First-principles data

1. MgO (space group Fm-3m, #225), recoil event initiated on the magnesium sublattice, PKA bonded to 6 O, 184-atom supercell, 0 K, recoil along [-0.03 0.87 1], 41° from the direction to a bonded neighbor, impact parameter 0.2 Å relative to the Mg atom 3.0 Å ahead: r2SCAN molecular dynamics (remark: this method missed its lab check in oxides; may depend on the cell's size, as an interstitial ended nearer an image of its vacancy) displacement threshold Td for residual damage of any type 37.4 eV, TDE for Frenkel pair production (PKA or any other atom) 37.4 eV
2. Si(100)-(2×1), with one Cl on each dimer atom, etch step (*Si)2(*SiCl)SiCl + Cl(g) → (*Si)(*SiCl)SiCl2 + *Si• (Cl• breaking the Si-Si back bond), 1.18 nm² cell: r2SCAN+rVV10 (remark: without the halogen atom's spin-orbit coupling) change in zero-point energy on adsorption, before reaction 0.01 eV
3. MnCl2(s) (space group R-3m), etch reaction MnCl2(s) + 2 pyridine(g) → MnCl2(py)2(g) (py = pyridine): RPBE//r2SCAN+rVV10 (remark: only r2SCAN+rVV10 has a lab check's verdict) energy of the overall reaction per atom removed -0.61 eV
4. gaseous AlEt2Cl, name: chlorodiethylaluminium: ωB97M-V//ωB97X-D3(BJ) cation relaxation energy (E_relaxed − E_neutral geometry) -0.60 eV
5. individual Si atom on an uncovered AlN(10-10) substrate: DFT-PBEsol (remark: not checked against measurements) adatom adsorption energy, E_ads = E(slab+atom) − E(slab) − E(atom) -3.710 eV
6. amorphous In-Ga-Zn oxide (In:Ga:Zn = 2:3:1), In atom (bonded to 6 O; 2.57 Å from the defect) at interstitial H (charge -1; as a hydroxyl; nearest metals Zn at 2.4 Å, In at 2.5 Å, In at 2.5 Å, In at 2.6 Å and In at 2.9 Å): HSE06 on r2SCAN geometries (remark: such values missed their lab check, which had only other elements; a learned potential made the glass; metals trap two of the electrons, and in HSE06 such forms are almost never as stable as charge +1; includes a lasting rearrangement of the glass) ¹¹⁵In quadrupolar coupling constant C_Q -311 MHz
7. isolated neutral K–In diatomic system, lowest-energy state found, zero impact parameter, as a function of c.m. collision energy: scalar-relativistic MP2 (remark: not checked against measurements) closest-approach distance at 1 eV 2.422 angstrom, closest-approach distance at 3 eV 2.124 angstrom, closest-approach distance at 10 eV 1.758 angstrom, closest-approach distance at 30 eV 1.434 angstrom, closest-approach distance at 100 eV 1.102 angstrom, closest-approach distance at 300 eV 0.831 angstrom
8. polar dissociation of an isolated NiCl2(NH3) molecule to NiCl2⁻ and NH3⁺ by electron impact: PBE0-D3(BJ)//ωB97X-D3(BJ) (remark: not checked against measurements) Eth (thermochemical, 0 K) 8.38 eV
9. InGaZnO4 (space group P2/m, #10), vacancy–Sn defect pair (V_In–Sn_In), Ga and Zn ordered in rows, charge -1, spin 1/2, on the In site with 6 O at a mean 2.19 Å and the In site with 6 O at a mean 2.19 Å, about C1 symmetry, nucleus: In with 6 O at 2.14 to 2.22 Å, 5.07 Å from the atom with the most spin: r2SCAN on HSE06 geometries N↑ − N↓ in the atom's Voronoi cell 0.000 electrons
10. the reaction C2H6* → 2 CH3* on Mo(110): harmonic transition-state theory on rev-vdW-DF2 (remark: this method missed its lab check on barriers; only an estimate, as no saddle converged) log10 of the forward rate constant in s⁻¹ at 200 °C -1.0, log10 of the forward rate constant in s⁻¹ at 300 °C 0.8, log10 of the forward rate constant in s⁻¹ at 400 °C 2.2, lg(k_rev/s⁻¹) at 300 °C, site-normalised, unit coverages -6.4, log10 of the reaction probability per incident gas molecule at 300 °C -11.1
11. a-HfO2 with an OH site density of 6.7 sites/nm², tetrakis(dimethylamido)hafnium adsorbed on a full inhibitor layer of methanesulfonic acid (bound by MeSO3H + OH* → CH3SO3* + H2O; 4.2 per nm²), 1.19 nm² surface unit cell, gas-phase pressure of 10 Pa: transition-state theory on HSE06-D3(BJ)//r2SCAN+rVV10 (remark: not checked against measurements; one patch of a glass that a learned potential made; with estimated vibrations) log10(θ) at adsorption-desorption equilibrium for the intact molecule, 250 °C, reactions ignored -13.5
12. AlAs (space group F-43m, #216), 1/6[11-2](111) slip, glide set, electron-doped to 10×10²⁰ e⁻/cm³: DFT-r2SCAN (remark: not checked against measurements) unstable stacking fault energy γ_usf with relaxation only normal to the slip plane 1321 mJ/m², fractional slip displacement at the energy maximum, relaxed only along the plane normal 0.5, maximum restoring stress, relaxation along the plane normal only 18.53 GPa, GSFE at full slip (normal relaxation only) 55.0 mJ/m²
13. 2H-WSe2:Ta (P63/mmc, [Ta] = 3.2×10²⁰ cm⁻³, 2% of W sites), layered crystal in bulk form, neutral dopant superlattice, r2SCAN+rVV10 cell parameters of the undoped host, SOC excluded: TASK on r2SCAN+rVV10 geometries (remark: not checked against measurements) Fermi level position below the VBM in a rigid-band model of the undoped host with the same number of holes 0.210 eV, rigid-band DOS at EF of the host at the same p-type carrier concentration 2.4e+21 per eV per cm³
14. reaction Mo(CH3NCH2)(N(CH3)2)* → Mo(N(CH3)2)* + CH3NCH2* on Mo/N-terminated β-Mo2N(001): optB88-vdW//rev-vdW-DF2 (remark: the same calculation in rev-vdW-DF2 missed its lab check; the saddle has no imaginary mode on a rigid slab) activation energy from the adsorbed reactant 1.30 eV
15. SiCl2I surface species on a TaSi2(10-12) slab with silicon termination: rev-vdW-DF2 (remark: this method missed its lab check) E_f (vs. HCl(g), SiH4(g), HI(g), H2(g)) -3.49 eV
16. vacancy of Se in free-standing monolayer MoSSe (Janus 2H): dielectric-dependent range-separated hybrid r2SCAN (remark: such values missed their lab check) E(+/0) - E_VBM -0.01 eV, E_CBM - E(+/0) 2.60 eV, position of the +1/0 defect transition level relative to E_vac -6.34 eV, E(0/−) - E_VBM 1.86 eV, E_CBM - E(0/−) 0.73 eV, position of the 0/-1 defect transition level relative to E_vac -4.47 eV
17. (0001)-oriented α-quartz (SiO2) with 9.7 × 10¹⁴ geminal surface hydroxyls per cm², etch step (*O)2Si(OH)2 + H2O(g) → (*O)Si(OH)3 + *OH (H2O breaking the Si-O back bond, with a neighbouring group of the surface as the proton's relay), simulation box with 1.44 nm² in-plane area: transition-state theory on HSE06-D3(BJ)//r2SCAN+rVV10 with a CCSD(T) cluster correction (remark: r2SCAN+rVV10 missed its lab check on barriers; a higher saddle may lie on the way) log10 of the forward rate per vacant site (s⁻¹) from the gas at a reactant partial pressure of 1 Torr and 25 °C -26.8, log10 of the forward rate per vacant site (s⁻¹) from the gas at a reactant partial pressure of 1 Torr and 250 °C -14.8, log10 of the forward rate per vacant site (s⁻¹) from the gas at a reactant partial pressure of 1 Torr and 600 °C -8.3, decadic logarithm of the barrier-crossing rate constant in s⁻¹ from the adsorbed state at 25 °C -23.5, decadic logarithm of the barrier-crossing rate constant in s⁻¹ from the adsorbed state at 250 °C -8.6, decadic logarithm of the barrier-crossing rate constant in s⁻¹ from the adsorbed state at 600 °C -0.6
18. gas-phase reaction AlH2(NCO) → AlH2 + NCO: r2SCAN-D4//PBE0-D3(BJ) (remark: not checked against measurements) bond strength as the dissociation enthalpy at T = 298 K 501.9 kJ mol⁻¹
19. V_O defect in the interface region of a-Al2O3 on a-InGa3Zn2O8, 2.3 Å into the amorphous InGa3Zn2O8 from interface 2, total charge +1, reaction: H in the O vacancy → the vacancy + H on a nearby anion: HISS + transition-state theory with a kT/h prefactor (remark: one path at one site in one model; the products have a lower arrangement; not checked against measurements) log10(k_reverse [s⁻¹]) at 125 °C, incl. ZPE 4.6, log10(k_reverse [s⁻¹]) at 400 °C, incl. ZPE 8.3
20. a-In-Ga-O (cation ratio In:Ga = 2:1), In atom (bonded to 5 O; 2.87 Å from the defect) at interstitial H (charge -1; as H on metal; nearest metals Ga at 1.8 Å, In at 1.8 Å, In at 2.9 Å, Ga at 3.0 Å and Ga at 3.3 Å): HSE06 on r2SCAN geometries (remark: such values missed their lab check, which had only other elements; a learned potential made the glass; usually not the lowest form at this charge) ¹¹⁵In quadrupolar coupling constant C_Q 286 MHz
21. gas-phase dissociative ionization e⁻ + TaF5(NCMe) → TaF4(NCMe) + F⁺ + 2 e⁻, NCMe: acetonitrile: ωB97M-V//ωB97X-D3(BJ) (remark: not checked against measurements) Eth (thermochemical, 0 K) 23.63 eV
22. HfF4 (100) surface, reaction Hf(OCH3)2* + F* + CH3OH(g) → Hf(OCH3)3* + HF(g) at a top Hf atom (originally bonded to 6 F), periodic surface cell, 1.52 nm² in area: RPBE//r2SCAN+rVV10 (remark: not checked against measurements; a state may be metastable) ligand-uptake reaction energy 0.94 eV
23. clean W(100), one impact of a neutral 15 eV He atom, incident along the normal, on a line that passes 1.45 Å from W at the top and 1.70 Å from W at the top, slab at 0 K, at the moment of the greatest force on the projectile: RPBE on r2SCAN geometries (remark: not checked against measurements; one trajectory, not a mean) potential energy relative to the slab at rest and the projectile at infinity 14.01 eV
24. SiCl2I2* dissociation to SiCl2I* + I* on the CoSi(100) surface exposing both Co and Si: harmonic transition-state theory on rev-vdW-DF2 (remark: this method missed its lab check on barriers) lg(k_rev/s⁻¹) at 300 °C, site-normalised, unit coverages -1.8, log10 of the reaction probability per incident gas molecule at 300 °C 0.0